DFT results

* Hf(NEtMe)4 adsorbed on bare α-Al2O3(0001), not dissociated, surface concentration 0.73E14 cm-2: r²SCAN+rVV10 net Bader charge of the adsorbate -0.14 e, shift in the local vacuum level above the surface upon adsorption -0.62 eV
* free-standing (001) slab of tetragonal (P42/nmc) HfO₂ with 4 cation layers, indexed with a = 3.6 Å, b = 3.6 Å, c = 5.2 Å, coverage of 2 H₂O per 25 Å² on each surface: LDA on r²SCAN+rVV10 geometries (remark: not checked against measurements) polymorph energy of the bulk from which the slab was cut, measured from the monoclinic (P21/c) bulk 114.6 meV per cation